Computed values

Formula, Case, Method, Remark, Result
a free-standing (110) film of 10 cation layers cut from polar orthorhombic (Pca21) HfO2, "polar axis c, bare", r²SCAN+rVV10, this method missed its lab check, "cation interlayer relaxation Δd_1,2 vs. bulk (counted from the surface inward, top and bottom averaged) -17.3 %; cation interlayer relaxation Δd_2,3 vs. bulk (counted from the surface inward, top and bottom averaged) 7.5 %; cation interlayer relaxation Δd_3,4 vs. bulk (counted from the surface inward, top and bottom averaged) -4.8 %; cation interlayer relaxation Δd_4,5 vs. bulk (counted from the surface inward, top and bottom averaged) 1.9 %; cation interlayer relaxation Δd_5,6 vs. bulk (counted from the surface inward, top and bottom averaged) -2.0 %"
free-standing (010) slab of polar orthorhombic (Pca21) ZrO₂ with 6 cation layers, "polar c axis, coverage of 2 H₂O per 27 Å² on each face", r²SCAN+rVV10, not checked against measurements, "cation interlayer relaxation Δd_1,2 vs. bulk (counted from the surface inward, top and bottom averaged) -1.5 %; cation interlayer relaxation Δd_2,3 vs. bulk (counted from the surface inward, top and bottom averaged) 0.1 %; cation interlayer relaxation Δd_3,4 vs. bulk (counted from the surface inward, top and bottom averaged) -0.4 %"
a free-standing (101) film of 10 cation layers cut from polar orthorhombic (Pca21) Hf0.5Zr0.5O2, "polar axis c, Hf and Zr in alternate planes, bare", r²SCAN+rVV10, this method missed its lab check, percent change in the distance between cation planes 1 and 2 with respect to the bulk (counting from the positively polarized surface) -25.9 %; percent change in the distance between cation planes 2 and 3 with respect to the bulk (counting from the positively polarized surface) 13.3 %; percent change in the distance between cation planes 3 and 4 with respect to the bulk (counting from the positively polarized surface) -5.7 %; percent change in the distance between cation planes 4 and 5 with respect to the bulk (counting from the positively polarized surface) 1.9 %; percent change in the distance between cation planes 5 and 6 with respect to the bulk (counting from the positively polarized surface) 0.8 %; percent change in the distance between cation planes 6 and 7 with respect to the bulk (counting from the positively polarized surface) 0.2 %